Simulation summary

| compound | method | remark | result |
|---|---|---|---|
| Na(110) deposited on CoSi(110), coincidence cell 2 | r2SCAN+rVV10 | - | work of separation 1.53 J/m²; shortest distance across 2.78 Å; contact potential -2.16 eV |
| Cs2PtCl6(111) deposited on BaNiF6(11-20) | r2SCAN+rVV10 | - | work of separation 0.304 J/m²; shortest distance across 2.75 Å; interface dipole -0.707 eV |
| BaTe(100) deposited on CdZnTe2(100) [zincblende (110)] | r2SCAN+rVV10 | - | work of separation 0.330 J/m²; shortest distance across 2.93 Å; interface dipole -1.09 eV |
| P63/mcm Mn5Ge3(0001) on P42/nmc HfO2(101) | r2SCAN+rVV10 | this method failed a lab check: work of separation | work of separation 1.20 J/m² |